According to r²SCAN+rVV10 on r²SCAN geometries, Ru interstitial in a-La2O3 (Fermi level at mid-gap) (remark: not checked against measurements; a learned potential made the glass) has a most stable charge state of 3 e.
At the HSE06 level, the Hf(Y)-Ca(Y) associate in cubic yttrium sesquioxide (space group #206) (charge +1, spin 1/2, on the Y site with 6 O at a mean 2.28 Å and the Y site with 6 O at a mean 2.28 Å, about C1 symmetry, nucleus: O with 4 Y at 2.26 to 2.35 Å, 2.83 Å from the atom with the most spin) shows an isotropic ¹⁷O hyperfine coupling a of -8.56 MHz, an axial ¹⁷O hyperfine coupling b (A∥ = a + 2b) of -11.8 MHz, a quadrupole coupling eQVzz/h of ¹⁷O of -1.68 MHz, a field-gradient asymmetry η of 0.25, a net spin on the atom (in its Voronoi cell) of 0.069 electrons and a net s spin on the atom (in its PAW sphere) of 0.002 electrons.
At the RPBE on r²SCAN geometries level, Fe impurity in Al3Ru2 (space group #139) (rich limits set by the pure elements or spontaneous vacancies, ignoring other compounds) (remark: the same calculation in r2SCAN missed its lab check; this route is in doubt) shows an equilibrium activation energy of diffusion by Ru vacancies, from its most stable site (Ru-rich) of 6.01 eV, an equilibrium activation energy of diffusion by Al vacancies, from its most stable site (Ru-rich) of 2.43 eV, an equilibrium activation energy of diffusion by Ru vacancies, from its most stable site (Al-rich) of 3.42 eV and an equilibrium activation energy of diffusion by Al vacancies, from its most stable site (Al-rich) of 5.44 eV.
According to r²SCAN with half a core hole, an O atom (neighbours Ga at 1.89 Å (which has 4 O), Ga at 1.97 Å (4 O), In at 2.16 Å (4 O); 2.27 Å from the defect) at an O vacancy (charge +2; the missing O was bonded to 2 In and 1 Ga; nearest metals Ga at 2.1 Å, In at 2.4 Å, In at 2.8 Å, Ga at 3.5 Å and In at 3.8 Å) in a-InGaZnO4 (cooling rate 270 K/ps) (1 eV broadening, energy scale calibrated to ZnO's measured peak) (remark: not checked against measurements; a learned potential made the glass; includes a lasting rearrangement of the glass) has a peak cross-section of the O K-edge absorption (1st of 3 peaks) of 1.13 Mb, a peak cross-section of the O K-edge absorption (2nd of 3 peaks) of 0.70 Mb and a peak cross-section of the O K-edge absorption (3rd of 3 peaks) of 0.59 Mb.
According to PBEsol on r²SCAN+rVV10 geometries, a Pca2_1 ZrO2 (100) slab in vacuum (6 cation layers) (polar axis c, 1×2 cell, bare, doped with 1 Mg for Zr and 1 O vacancy per 51 Å² cell, dopants in the outermost cation layer) (remark: not checked against measurements; the doped film is only metastable) has a solution energy (taking up rock-salt MgO and giving off monoclinic ZrO2) of 0.149 eV per Mg and a change on doping in the vacuum-level step (face near the dopants minus far face) of -0.02 eV.
According to HSE06+D3(BJ), interstitial H near the interface of amorphous SiO2 on monolayer MoS2 (0.4 Å into the monolayer MoS2 from interface 1, bonded to 1 O at charge +1, bonded to 1 H at charge -1) (remark: one site in one model; the defect moves or rebonds away from this site; its depth differs with its charge) has a net spin moment (charge state -1) of 0.00 μB, a length of the H atom's shortest bond, to H (charge state -1) of 0.751 Å and an intrinsic atomic orbital (IAO) charge of the H atom (charge state -1) of -0.03 e.
According to HSE06-D3(BJ)//r²SCAN+rVV10, the reaction Hf(tfac)2* + Cl* + Htfac(g) → Hf(tfac)3* + HCl(g) (tfac = trifluoroacetylacetonate) at a top Hf atom (originally bonded to 4 O and 3 Cl) on chlorinated m-HfO2(-111) with 9.2 Cl/nm² (1.31 nm² cell) (remark: not checked against measurements; crowded by its periodic images; includes the strain of a crowded layer; may include a rearrangement of the surface) has a reaction energy of the ligand's uptake of 0.14 eV.
According to LAK on r²SCAN geometries, an O atom (bonded to 1 In and 2 Ga; 3.98 Å from the defect) at interstitial H (charge -1; as a hydroxyl; nearest metals Ga at 2.4 Å, Ga at 2.7 Å, In at 2.8 Å, In at 3.0 Å and Ga at 3.1 Å) in a-In–Ga–Zn–O with cation ratio In:Ga:Zn = 1:4:1 (remark: such values missed their lab check; a learned potential made the glass; metals trap two of the electrons, and in HSE06 such forms are almost never as stable as charge +1) has a quadrupole coupling C_Q of ¹⁷O of 3.69 MHz.
At the HSE06 on r²SCAN geometries level, an O atom (bonded to 1 In and 3 Zn; 3.76 Å from the defect) at interstitial H (charge +1; as a hydroxyl; nearest metals Zn at 2.3 Å, In at 2.5 Å, In at 2.6 Å, In at 2.8 Å and In at 2.9 Å) in amorphous In-Zn mixed oxide with a molar In-to-Zn ratio of 1:2 (remark: such values missed their lab check; a learned potential made the glass; the sign means little, as η is near 1) shows a quadrupole coupling C_Q of ¹⁷O of 2.65 MHz.
At the harmonic transition-state theory on RPBE//rev-vdW-DF2 level, the reaction Rh(EtCp)(cod)* → Rh(cyclo[C(CHCH3)CHCHCHCH])(cod)* + H* on Rh(211) (cod: 1,5-cyclooctadiene) (remark: an adsorbate's ring lies on the surface, and has nearly left its metal; the reactant is unbound in this method, so this means little) shows a log10 of the forward rate constant in s⁻¹ (200 °C) of 6.1, a log10 of the forward rate constant in s⁻¹ (300 °C) of 7.3 and a log10 of the forward rate constant in s⁻¹ (400 °C) of 8.1.
At the LAK on r²SCAN geometries level, a Zn atom (bonded to 4 O; 3.68 Å from the defect) at an O vacancy (charge +2; the missing O was bonded to 2 In and 1 Ga; nearest metals In at 2.2 Å, Ga at 2.8 Å, In at 3.0 Å, Zn at 3.2 Å and Ga at 3.3 Å) in a-In–Ga–Zn–O with cation ratio In:Ga:Zn = 1:3:2 (remark: such values missed their lab check; a learned potential made the glass) shows a quadrupole coupling C_Q of ⁶⁷Zn of 26.9 MHz.
According to BEEF-vdW on rev-vdW-DF2 geometries, an ordered monolayer of the phosphonic acid C6H2F5O3P (R-PO(OH)2 → RPO3H* + ½ H2, R = pentafluorophenyl) on clean tantalum (110) surface (remark: not checked against measurements; a small difference, which magnifies errors) has a reaction energy per added molecule (on going from 3.26 to 3.72 per nm², negative if favourable) of -1.8 eV and a reaction energy per added molecule (on going from 3.72 to 4.35 per nm², negative if favourable) of -2.1 eV.
At the r2SCAN level, a Zn atom (bonded to 4 O; 3.55 Å from the defect) at an O vacancy (charge +2; the missing O was bonded to 1 In and 3 Zn; nearest metals Zn at 1.8 Å, Zn at 2.0 Å, Zn at 2.2 Å, In at 2.4 Å and Ga at 3.5 Å) in amorphous In-Ga-Zn oxide (In:Ga:Zn = 1:1:4) (remark: such values missed their lab check; a learned potential made the glass) shows a quadrupole coupling C_Q of ⁶⁷Zn of 17.1 MHz and a field-gradient asymmetry η of 0.76.
At the r²SCAN+rVV10 level, a parallel-oriented AlSe-on-ZrS2 heterobilayer (GaSe-type AlSe), AbC-BccB (sites lettered from the bottom, anions in capitals, strained to a common lattice) (remark: not checked against measurements) shows a valence band maximum relative to the vacuum above (at 0.28 of the way from Γ to K) of -6.057 eV, a share of the valence band maximum on layer 1 from the bottom of 8 %, a share of the valence band maximum on layer 2 from the bottom of 92 %, a conduction band minimum relative to the vacuum above (at M) of -5.175 eV, a share of the conduction band minimum on layer 1 from the bottom of 100 % and a share of the conduction band minimum on layer 2 from the bottom of 0.00 %.
According to rev-vdW-DF2, the reaction Hf(CH3O)(MeCp)2(NH2)* → Hf(CH3OH)(MeCp)2(NH)* on Hf/N-terminated HfN(100) (remark: this method missed its lab check; the barrier may be far too high, as the path may not begin at the reactant's lowest pose) has an activation barrier from the adsorbed reactant of 2.96 eV.
According to HSE06, the S(N)-B(Al) associate in AlN (aluminium nitride) (charge 0, spin 1/2, about Cs symmetry, nucleus: Al with 4 N at 1.86 to 1.90 Å, 4.81 Å from the atom with the most spin, mean of 2 alike) (remark: this charge is never the stable one; the isotropic part lacks core polarization) has an isotropic ²⁷Al hyperfine coupling a of 20.2 MHz and an axial ²⁷Al hyperfine coupling b (A∥ = a + 2b) of 0.83 MHz.
At the HSE06 level, the Cu(i)-N(O) associate in α-aluminum(III) oxide (charge +3, spin 3/2, about C1 symmetry, nucleus: Al with 5 O at 1.78 to 2.03 Å, 1 N at 1.99 Å and 1 Cu at 2.28 Å, 1.99 Å from the atom with the most spin) (remark: the isotropic part lacks core polarization) shows an isotropic ²⁷Al hyperfine coupling a of -9.99 MHz and an axial ²⁷Al hyperfine coupling b (A∥ = a + 2b) of 1.03 MHz.
According to optB88-vdW//rev-vdW-DF2, WBr on Si-terminated tetragonal WSi2(112) with 14.5 preadsorbed Si atoms/nm² (1.24 nm² cell) (remark: the same calculation in rev-vdW-DF2 missed its lab check on clean surfaces; the surface itself rearranges; the layer rearranges into a lower form than its reference; the search may have missed a lower arrangement of the layer) has a formation energy (against W(s), HBr(g) and H2(g)) of -0.99 eV and a change in adsorption energy from the clean surface (positive if weaker) of 0.22 eV.
According to r²SCAN+rVV10, a free-standing (100) film of 6 cation layers cut from β (C2/m) Ga2O3 (indexed on a 12.2 × 3.0 × 5.8 Å cell, 2×1 cell, bare, doped with 1 Al for Ga per 35 Å² cell, dopants in the outermost cation layer) (remark: not checked against measurements) has a solution energy (taking up corundum and giving off β-Ga2O3) of 0.274 eV per Al and a change on doping in the vacuum-level step (face near the dopants minus far face) of -0.05 eV.
According to LAK on r²SCAN geometries, an In atom (neighbours O at 2.06, 2.14, 2.26, 2.27, 2.32 and 2.40 Å; nearest metal In at 3.19 Å; 5.8 Å from the defect) at an O vacancy holding one H (charge 0; as H on metal; the missing O was bonded to 4 In; nearest metals In at 2.4 Å, In at 2.5 Å, In at 2.5 Å, In at 2.5 Å and In at 2.6 Å) in amorphous In2O3 (remark: a learned potential made the glass; it may ionize in a larger cell; this form is never the stable one in HSE06) has a net s spin on the atom (in its PAW sphere) of 0.003 electrons, a net p spin on the atom (in its PAW sphere) of 0.002 electrons and a net d spin on the atom (in its PAW sphere) of 0.000 electrons.
At the r2SCAN level, the Vac(Al)-N(i) associate in AlPd (space group #198) (remark: not checked against measurements) shows a formation energy relative to that of N's most stable site (extreme Pd-rich limit, where a native defect costs no energy) of 0.54 eV, a formation energy relative to that of N's most stable site (extreme Al-rich limit, where a native defect costs no energy) of 2.36 eV and a formation energy relative to that of N's most stable site (chemical potentials midway between their two extremes) of 1.33 eV.
At the RPBE on rescaled r²SCAN geometries level, a freestanding 1.14 nm thick membrane with (111) surface orientation, made of TaN (tantalum(III) nitride) (space group #225) (9 atomic layers, both faces Ta-terminated, 300 K, current along [1-21]) (remark: not checked against measurements) shows a ballistic conductance per width of 13.9 G₀/nm, a ballistic conductance per cross-sectional area of 0.936 ×10¹⁵ S/m², a ratio to the bulk's ballistic conductance per area of 0.576 and a ratio to the bulk's conductivity (at the same constant relaxation time) of 0.343.
According to LDA on r²SCAN+rVV10 geometries, a substrate-free HfO2 film 6 cation layers thick, cut parallel to the (001) plane of the antipolar Pbca crystal (indexed on a 10.0 × 5.2 × 5.0 Å cell, bare, doped with 2 La for Hf and 1 O vacancy per 52 Å² cell, dopants in the outermost cation layer) (remark: the same calculation in r2SCAN+rVV10 missed its lab check) has a segregation energy from the film's middle (negative if favorable) of -1.201 eV per La.
According to PBEsol, the band of the Si-C stretch of CH3 bonded to Si (mixed with the skeletal bend at Si bonded to C and three N; symmetric Si-N stretch of NH bonded to two Si; the higher in wavenumber of 2 such; one mode per cell) at the reacting site after the step N-H* + SiMe2(NMe2)2 → N-SiMe(NMe2)2* + CH4 on β-Si3N4(0001) (NH2: 6.0 nm⁻², NH: 6.0 nm⁻²) (1.5 nm² cell) (remark: not checked against measurements; the product may have lower forms; rough, from few k-points) has an infrared intensity (per cell, summed over both in-plane directions) of 180 km/mol.
At the RPBE//rev-vdW-DF2 level, the reaction Ir(EtCp)(chd)* + O* → Ir(cyclo[C(CHCH3)CHCHCHCH])(chd)* + OH* on Ir(211) precovered with 7.7 O per nm² (1.82 nm² cell, chd: 1,3-cyclohexadiene) (remark: an adsorbate's ring lies on the surface, and has nearly left its metal) shows an activation barrier from the separately adsorbed reactants of 1.24 eV.
At the rev-vdW-DF2 level, the band of the O-C stretch of CH3 bonded to O (the 2nd highest in wavenumber of 3 such; one mode per cell) at the reacting site before the step O-Hf(OMe)3* → O-HfH(OMe)2* + H2C=O (earlier: Hf(OMe)4 monomer binds at O-H and loses OMe as MeOH) on hydroxylated (101) face of α-cristobalite SiO2 with 4.9 OH nm⁻² present as single silanols (1.6 nm² cell) (remark: not checked against measurements) shows an infrared intensity (per cell, field normal to the surface) of 31 km/mol.
According to r²SCAN+rVV10, interfacial Mg in a coherent heterostructure of Cu(111) and two h-BN layers (one solute atom per 0.66 nm², matched at 1:1 surface cells, rotated by 0°, BN strained by 0.7% and 0.7%) (remark: the same calculation in r2SCAN missed its lab check; an idealized interface, with no sites tried inside the BN; includes a transfer of charge that parted faces wouldn't have) has a Rice-Wang change in the work of separation per solute atom (negative if embrittling) (solute on the BN fracture surface) of 2.11 eV and a change in the work of separation per area (solute on the BN fracture surface) of 0.51 J/m².
At the HSE06 level, a Si dangling bond (backed by two Si and one Ge, a model of the Pb1 centre) with added H near the interface of SiO2 on biaxially strained Si0.75Ge0.25(001) (in-plane lattice constant of Si) (1.0 Å into the Si0.75Ge0.25 from interface 1) (remark: one site in one model; a lower structure may be missing; this method missed its lab check) shows a binding energy (positive if bound) relative to a free H atom (charge 0 before and after) of 3.32 eV, a binding energy (positive if bound) relative to a free H atom (Fermi level at the VBM of Si0.75Ge0.25) of 3.32 eV, a binding energy (positive if bound) relative to a free H atom (Fermi level at mid-gap of Si0.75Ge0.25) of 3.32 eV and a binding energy (positive if bound) relative to a free H atom (Fermi level at the CBM of Si0.75Ge0.25) of 3.20 eV.
At the r²SCAN+rVV10 level, a Hf atom (bonded to 4 N, and to O of the surface) of intact adsorbed Hf(NEtMe)4 on (OH + H)/Si(100)-(2×1) (one pair per dimer, all OH on one side of the row) (coverage 0.42 per nm²) (remark: the surface is metastable, as it has a lower form; at best metastable, as a reacted form is lower) shows a shortest bond length Hf-N of 2.02 Å, a longest bond length Hf-N of 2.12 Å, a bond length Hf-O (to the surface) of 2.55 Å and a height above the adsorbate-free surface's top heavy atom of 2.6 Å.
According to HSE06, Hg(C) in diamond (carbon) (charge -1, spin 1/2, about C3v symmetry) has a net spin on all the C atoms of 0.84 electrons and a net spin on all the Hg atoms of 0.16 electrons.
At the B2GP-PLYP-D3(BJ)//ωB97X-D3(BJ) level, the gas-phase dissociative ionization e⁻ + Fe(chd)(CO)3 → Fe(chd)(CO)2⁺ + CO + 2 e⁻ (chd: 1,3-cyclohexadiene) (remark: not checked against measurements; the double hybrid and the other functionals disagree) shows a thermochemical threshold energy at 0 K of 9.62 eV.
At the DD-PBE0 on HSE06 geometries level, W on Hf's site in HfZrO4 (space group Pc) (polar orthorhombic phase, Hf and Zr in alternate (001) planes, charge -2, spin 1, about C1 symmetry, nucleus: Hf with 7 O at 2.06 to 2.24 Å, 3.29 Å from the atom with the most spin) (remark: this charge is never the stable one) shows a net spin on the atom (in its Voronoi cell) of 0.022 electrons.